Within r²SCAN, a Zn atom (bonded to 4 O; 2.73 Å from the defect) at an O vacancy holding one H (charge -1; as H on metal; the missing O was bonded to 2 In and 1 Zn; nearest metals In at 1.8 Å, In at 1.8 Å, Zn at 2.0 Å, Ga at 3.0 Å and Ga at 3.4 Å) in amorphous InGaZnO$_4$ generated with a cooling rate of 3 K/ps (remark: not checked against measurements; a learned potential made the glass; metals trap two of the electrons, and in HSE06 such forms are almost never as stable as charge +1; without the cell's charged background, about 0.2 eV higher per unit of positive charge; with the core hole its sign may differ) is found to have an initial-state contribution to the Zn 1s binding energy shift from the average over Zn atoms in the defect-free film of 0.05 eV and an initial-state Zn 1s core-level binding energy shift relative to the same atom in the defect-free structure of -0.31 eV.